[r²SCAN] Fe3Ni2Pd2 (Cmmm, No. 65): mean Fe Bader volume = 11.1 Å^3, mean Ni Bader volume = 11.7 Å^3, mean Pd Bader volume = 16.4 Å^3
[r²SCAN] BaPt2Si2 (Fddd, No. 70): mean Ba Bader volume = 26.7 Å^3, mean Pt Bader volume = 27.8 Å^3, mean Si Bader volume = 13.6 Å^3
[r²SCAN] RbPd2F5 (Imma): mean Rb Bader volume = 26.3 Å^3, mean Pd Bader volume = 15.8 Å^3, mean F Bader volume = 14.2 Å^3
[r²SCAN] AgAu4Ga2 (C2/m, No. 12): mean Ag Bader volume = 17.3 Å^3, mean Au Bader volume = 20.6 Å^3, mean Ga Bader volume = 13.0 Å^3
[r²SCAN+rVV10] Ta3SCl7 (Cm, No. 8): mean Ta Bader volume = 13.0 Å^3, mean S Bader volume = 24.6 Å^3, mean Cl Bader volume = 25.3 Å^3
[r²SCAN] La2Ni3PtSn4 (P-4m2, No. 115): mean La Bader volume = 22.4 Å^3, mean Ni Bader volume = 16.8 Å^3, mean Pt Bader volume = 24.2 Å^3, mean Sn Bader volume = 22.3 Å^3
[r²SCAN+rVV10] C10H11BrN3O3Re (P-1): mean Re Bader volume = 13.8 Å^3, mean C Bader volume = 10.0 Å^3, mean O Bader volume = 19.3 Å^3, mean N Bader volume = 13.6 Å^3, mean H Bader volume = 6.2 Å^3, mean Br Bader volume = 38.3 Å^3
[r²SCAN] KZn(HPO4)(H2PO4)·H2O (P-1, No. 2): mean K Bader volume = 21.0 Å^3, mean Zn Bader volume = 10.7 Å^3, mean H Bader volume = 1.5 Å^3, mean P Bader volume = 2.8 Å^3, mean O Bader volume = 17.2 Å^3
[r²SCAN+U] K3AcPu2O9 (C2, No. 5): mean K Bader volume = 19.3 Å^3, mean Ac Bader volume = 21.8 Å^3, mean Pu Bader volume = 14.2 Å^3, mean O Bader volume = 16.1 Å^3
[r²SCAN] Ba3Rh2Sn3 (Cmcm, No. 63): mean Ba Bader volume = 29.4 Å^3, mean Rh Bader volume = 27.1 Å^3, mean Sn Bader volume = 33.0 Å^3
[r²SCAN] La5Pd2Au5 (C2/m, No. 12): mean La Bader volume = 22.6 Å^3, mean Pd Bader volume = 22.7 Å^3, mean Au Bader volume = 29.9 Å^3
[r²SCAN] Ba3Bi2TeO9 (P-3c1, No. 165): mean Ba Bader volume = 24.0 Å^3, mean Bi Bader volume = 17.2 Å^3, mean Te Bader volume = 8.6 Å^3, mean O Bader volume = 14.7 Å^3
[r²SCAN] Mg6HgCd2 (P-62m, No. 189): mean Mg Bader volume = 8.5 Å^3, mean Hg Bader volume = 47.9 Å^3, mean Cd Bader volume = 46.5 Å^3
[r²SCAN] Zr3Pd2Al7 (R-3m, No. 166): mean Zr Bader volume = 16.9 Å^3, mean Pd Bader volume = 25.6 Å^3, mean Al Bader volume = 14.4 Å^3
[r²SCAN] Yb2Zr4O11 (Cm, No. 8): mean Yb Bader volume = 12.0 Å^3, mean Zr Bader volume = 9.9 Å^3, mean O Bader volume = 12.8 Å^3
[r²SCAN] Mg14HfSn (Amm2, No. 38): mean Mg Bader volume = 17.1 Å^3, mean Hf Bader volume = 63.0 Å^3, mean Sn Bader volume = 46.3 Å^3